First-principles data

With r2SCAN, we obtain for a Ga atom (bonded to 4 O; 2.72 Å from the defect) at interstitial H (charge -1; as H on metal; nearest metals Zn at 1.6 Å, Ga at 1.8 Å, Ga at 2.7 Å, In at 3.1 Å and Ga at 3.3 Å) in glassy InGaZnO4 (remark: such values missed their lab check; a learned potential made the glass; usually not the lowest form at this charge; the sign means little, as η is near 1) a quadrupole coupling C_Q of ⁷¹Ga of -8.9 MHz and a field-gradient asymmetry η of 0.95.
With r2SCAN, we obtain for a Ga atom (bonded to 4 O at 1.78 to 1.92 Å) in amorphous indium gallium zinc oxide with an atomic ratio of In:Ga:Zn = 2:3:1 (defect-free, quenched sample 1) (remark: such values missed their lab check; a learned potential made the glass) a quadrupole coupling C_Q of ⁷¹Ga of 22.4 MHz and a field-gradient asymmetry η of 0.77.
With r2SCAN, we obtain for a Ga atom (neighbours O at 1.85, 1.89, 1.97 and 2.20 Å; H at 1.71 Å; nearest metal Ga at 2.82 Å; 1.71 Å from the defect) at an O vacancy holding one H (charge +1; as H on metal; the missing O was bonded to 1 In, 1 Ga and 1 Zn; nearest metals Zn at 1.7 Å, Ga at 2.0 Å, In at 2.6 Å, Ga at 3.1 Å and Ga at 3.2 Å) in amorphous In-Ga-Zn oxide (In:Ga:Zn = 1:3:2) (remark: such values missed their lab check; a learned potential made the glass) a quadrupole coupling C_Q of ⁷¹Ga of 19.4 MHz and a field-gradient asymmetry η of 0.47.
Calculations on a Ga atom (with a share of the trapped electrons; neighbours O at 1.94, 1.94 and 2.23 Å; H at 1.76 Å; nearest metal Ga at 2.50 Å; 1.74 Å from the defect) at an O vacancy holding one H (charge -1; as H on metal; the missing O was bonded to 2 Ga and 2 Zn; nearest metals Ga at 1.1 Å, Ga at 1.7 Å, Zn at 2.5 Å, Ga at 3.2 Å and Zn at 3.4 Å) in amorphous ternary oxide containing gallium and zinc in a mole ratio of 2 to 1 with HSE06 on r²SCAN geometries (remark: such values missed their lab check; a learned potential made the glass; metals trap two of the electrons, and in HSE06 such forms are almost never as stable as charge +1; includes a lasting rearrangement of the glass; the sign means little, as η is near 1) yield a quadrupole coupling C_Q of ⁷¹Ga of -18.3 MHz and a field-gradient asymmetry η of 0.90.
Calculations on a Ga atom (neighbours O at 1.77, 1.78 and 1.83 Å; nearest metal Ga at 2.90 Å; 2.96 Å from the defect) at an O vacancy (charge +2; the missing O was bonded to 1 In, 1 Ga and 2 Zn; nearest metals Zn at 2.4 Å, In at 2.5 Å, Zn at 2.7 Å, Zn at 2.9 Å and Ga at 3.0 Å) in amorphous indium gallium zinc oxide with an atomic ratio of In:Ga:Zn = 1:1:2 with HSE06 on r²SCAN geometries (remark: such values missed their lab check; a learned potential made the glass; includes a lasting rearrangement of the glass) yield a quadrupole coupling C_Q of ⁷¹Ga of 64.2 MHz and a field-gradient asymmetry η of 0.29.
With r2SCAN, we obtain for a Ga atom (with a share of the trapped electrons; neighbours O at 1.85 and 1.86 Å; nearest metal In at 2.90 Å; 2.86 Å from the defect) at an O vacancy holding one H (charge -1; as H on metal; the missing O was bonded to 3 In; nearest metals In at 2.1 Å, In at 2.2 Å, In at 2.4 Å, Ga at 2.9 Å and In at 3.5 Å) in amorphous indium gallium zinc oxide with an atomic ratio of In:Ga:Zn = 10:1:1 (remark: such values missed their lab check; a learned potential made the glass; it may ionize in a larger cell; metals trap two of the electrons, and in HSE06 such forms are almost never as stable as charge +1; includes a lasting rearrangement of the glass) a quadrupole coupling C_Q of ⁷¹Ga of 52.4 MHz and a field-gradient asymmetry η of 0.05.
Calculations on a Ga atom (bonded to 5 O; 3.67 Å from the defect) at an O vacancy holding two H (charge 0; as two H on metals; the missing O was bonded to 3 In and 1 Ga; nearest metals Ga at 1.9 Å, In at 2.2 Å, In at 2.3 Å, In at 2.5 Å and In at 3.4 Å) in amorphous ternary oxide containing indium and gallium in a mole ratio of 2 to 1 with LAK on r²SCAN geometries (remark: such values missed their lab check; a learned potential made the glass) yield a quadrupole coupling C_Q of ⁷¹Ga of 24.1 MHz.
With LAK on r²SCAN geometries, we obtain for a Ga atom (bonded to 4 O; 2.67 Å from the defect) at an O vacancy (charge 0; the missing O was bonded to 2 Ga and 1 Zn; nearest metals Zn at 1.6 Å, Ga at 1.6 Å, Ga at 2.7 Å, Zn at 3.7 Å and Ga at 3.7 Å) in amorphous ternary oxide containing gallium and zinc in a mole ratio of 1 to 1 (remark: such values missed their lab check; a learned potential made the glass) a quadrupole coupling C_Q of ⁷¹Ga of -21.3 MHz.
Calculations on a Ga atom (bonded to 6 O at 1.88 to 2.07 Å) in amorphous ternary oxide containing indium and gallium in a mole ratio of 1 to 5 (defect-free, quenched sample 1) with HSE06 on r²SCAN geometries (remark: such values missed their lab check; a learned potential made the glass) yield a quadrupole coupling C_Q of ⁷¹Ga of -10.0 MHz.
Calculations on a Ga atom (bonded to 4 O; 3.99 Å from the defect) at an O vacancy holding two H (charge +2; as one H on metal and a hydroxyl; the missing O was bonded to 4 Ga; nearest metals Ga at 1.8 Å, Ga at 2.1 Å, Ga at 2.2 Å, Ga at 2.4 Å and Ga at 3.3 Å) in glassy Ga2O3 with LAK on r²SCAN geometries (remark: such values missed their lab check; a learned potential made the glass) yield a quadrupole coupling C_Q of ⁷¹Ga of -3.7 MHz.
With HSE06 on r²SCAN geometries, we obtain for a Ga atom (bonded to 4 O; 3.85 Å from the defect) at interstitial H (charge +1; as a hydroxyl; nearest metals Ga at 2.4 Å, Zn at 2.4 Å, Zn at 2.4 Å, Zn at 2.7 Å and Zn at 2.9 Å) in amorphous ternary oxide containing gallium and zinc in a mole ratio of 1 to 2 (remark: such values missed their lab check; a learned potential made the glass; includes a lasting rearrangement of the glass) a quadrupole coupling C_Q of ⁷¹Ga of -8.0 MHz.
With r2SCAN, we obtain for a Ga atom (with a share of the trapped electrons; neighbours O at 1.92, 1.95 and 2.05 Å; nearest metal In at 2.72 Å; 3.22 Å from the defect) at interstitial H (charge -1; as a hydroxyl; nearest metals Zn at 2.6 Å, In at 2.7 Å, In at 2.8 Å, In at 3.0 Å and Ga at 3.2 Å) in amorphous indium gallium zinc oxide with an atomic ratio of In:Ga:Zn = 2:2:1 (remark: such values missed their lab check; a learned potential made the glass; metals trap two of the electrons, and in HSE06 such forms are almost never as stable as charge +1; includes a lasting rearrangement of the glass) a quadrupole coupling C_Q of ⁷¹Ga of -33.5 MHz and a field-gradient asymmetry η of 0.37.